- two-atom system of uncharged He and Ba in free space, lowest electronic state found, spin-unrestricted: scalar-relativistic MP2 (remark: unlike r2SCAN's) net number of unpaired spins (0.9 Å apart) 0.00, net number of unpaired spins (1 Å apart) 0.00, net number of unpaired spins (1.1 Å apart) 0.00
- SiH2I2* on Si-terminated NbSi2(10-12): r2SCAN+rVV10//rev-vdW-DF2 (remark: the same calculation in rev-vdW-DF2 missed its lab check on binding energies; an adsorbate has partly split; some starts fell apart, so it may be short-lived) harmonic free energy of adsorption at 10 Pa (200 °C) -0.31 eV, harmonic free energy of adsorption at 10 Pa (300 °C) -0.05 eV, harmonic free energy of adsorption at 10 Pa (400 °C) 0.20 eV
- bare Ru(0001) facet, reaction WF6 → WF5* + F* (dissociative adsorption), 1.01 nm² cell: RPBE//r2SCAN+rVV10 (remark: r2SCAN+rVV10 missed its lab check on barriers; a higher saddle may lie on the way; the saddle covers only a later part of the step) activation barrier (from the adsorbed state) 0.20 eV, transition-state energy (relative to the separated reactants) 1.15 eV, reverse barrier 0.26 eV
- silicon carbide (SiC) (P63mc, no. 186), carbon substituting for silicon at a double Shockley-type stacking fault on (0001), (6,2) in Zhdanov notation,, 4H polytype, Zhdanov numbers counted towards the Si face, charge 0, relative to its cubic site in the bulk: PBEsol on rescaled r2SCAN geometries (VASP) (remark: not checked against measurements) site energy (0.9 Å from the fault's middle towards the anion face, in cubic stacking) 0.013 eV, site energy (1.6 Å from the fault's middle towards the cation face, in cubic stacking) 0.014 eV
- gas-phase reaction HfCpCl3 + Si(OH)(OSiH3)3 → HfCp(OH)Cl2 + SiCl(OSiH3)3, second reactant: a molecular model of a lone silanol; surface modeled: silica: ωB97M-V//ωB97X-D3(BJ) (remark: not checked against measurements; the saddle lies below the separated products; another of the model's groups binds in the highest saddle, which may lie too low) activation enthalpy at 298 K (from separated reactants, singlet path) 20.3 kJ/mol
- bond-breaking step that turns adsorbed CH4 into adsorbed CH3 plus hydrogen adatom on Hf/N-terminated HfN(100): r2SCAN+rVV10//rev-vdW-DF2 (remark: not checked against measurements; the program warned about an electronic state) reaction energy (each species adsorbed separately) -0.50 eV
- bare, unpassivated (110) RuAl, surface Ru atom (bonded to 6 Al and 4 Ru, and to F of the adsorbate; level with the adsorbate-free surface's top heavy atom) beside intact adsorbed TiF4, coverage 1.00 per nm²: r2SCAN on r2SCAN+rVV10 geometries Bader charge of Ru (ground state) -1.54 e, Bader charge of Ru (with the core hole, counting its charge) -1.41 e
- initially bare InP(110), after adsorbing 8.2 HBr per nm², reaction HBr(g) → HBr(surface, split or whole), 1.47 nm² cell: HSE06//r2SCAN+rVV10 (remark: r2SCAN+rVV10 missed its lab check on metals; a rebuilt layer, which a real surface needn't reach) mean reaction energy (from zero up to this coverage) -1.12 eV, mean reaction energy (from 6.1 per nm² up to this coverage) -0.76 eV
- gaseous CoO2⁺, rearranged, cation of: cobalt dioxide: ωB97M-V//ωB97X-D3(BJ) (remark: spin-contaminated; lacks the spin-orbit correction) ground-state spin multiplicity 3
- capture of a free electron by vapor-phase SnF(OH) with dissociation to SnF⁻ + OH: B2GP-PLYP-D3(BJ)//ωB97X-D3(BJ) (remark: not checked against measurements) thermochemical threshold energy at 0 K 3.07 eV
- AlMe3 adsorbed on amorphous Si2N2O with 1.7 NH2, 3.4 OH and 3.4 NH per nm², coverage 0.85 per nm², intact: r2SCAN+rVV10 (remark: not checked against measurements; one small patch, and a learned potential made the glass; counts from the monomer, though the vapour can be largely dimers; the surface is metastable, as it has a lower form) adsorption energy (negative if bound) -1.43 eV
- m-hafnia, rhenium dopant on a hafnium site, net spin 0 μB at charge +3 and 1 μB at charge +2: DD-r2SCAN mass-weighted displacement ΔQ between the charge states (+3/+2) 2.02 amu^½ Å, largest displacement of an atom between the charge states (+3/+2) 0.13 Å